Within r²SCAN, ZrRh2Cu (space group P4/mmm) is found to have a shear elastic modulus of 86.4 GPa, an elastic modulus (E) of 227 GPa, a transverse contraction ratio of 0.31, a volumetric mass density of 10.1 g/cm³, a hydrostatic bulk modulus of 200 GPa and a universal anisotropy index A^U of 0.38.
Within r²SCAN, monoclinic IrLaCa2O6 (space group #14) is found to have a shear elastic modulus of 50.8 GPa, an elastic modulus (E) of 135 GPa, a transverse contraction ratio of 0.33, a volumetric mass density of 6.15 g/cm³, a hydrostatic bulk modulus of 128 GPa and a universal anisotropy index A^U of 0.43.
orthorhombic Re4ThSi2 (space group #58) was studied in r²SCAN, where its shear elastic modulus equals 119 GPa, its elastic modulus (E) equals 305 GPa, its transverse contraction ratio equals 0.28, its volumetric mass density equals 14.6 g/cm³, its hydrostatic bulk modulus equals 230 GPa and its universal anisotropy index A^U equals 0.54.
Ti8NiRh3 (space group P4/mmm) was studied in r²SCAN, where its shear elastic modulus equals 83.5 GPa, its elastic modulus (E) equals 215 GPa, its transverse contraction ratio equals 0.29, its volumetric mass density equals 6.91 g/cm³, its hydrostatic bulk modulus equals 167 GPa and its universal anisotropy index A^U equals 0.13.